SbSiTe3 (R-3, #148)
functional: rev-vdW-DF2
formation energy: -0.10 eV/atom

PdPt4 (Immm)
functional: r²SCAN
formation energy: -0.02 eV/atom

Hf2GaN (P63/mmc)
functional: PBEsol
formation energy: -1.22 eV/atom

Mg3SeS2 (P-3m1)
functional: r2SCAN+rVV10
formation energy: -1.61 eV/atom

In$_{6}$Pd$_{6}$Ca (Immm)
functional: r²SCAN
formation energy: -0.59 eV/atom

InSiSe3 (P-31m)
functional: r2SCAN+rVV10
formation energy: -0.62 eV/atom

NaKS$_{2}$ (P$\bar{6}$2m)
functional: r2SCAN+rVV10
formation energy: -1.04 eV/atom

Sn$_{3}$O$_{4}$ (P2$_{1}$/c)
functional: HSE06
formation energy: -1.43 eV/atom